Computed values

PET-OMAD-S (machine-learned potential) predicts that tetragonal PbCsClBr2 (space group P4/mmm) has a softest optical mode frequency at q = 0 (negative if unstable) of -33.37 cm⁻¹.
GGA-PBEsol gives monoclinic CuVBr2F (space group P2/m) (at 2.5 GPa) a magnetic moment of 0.60 Bohr magnetons per atom.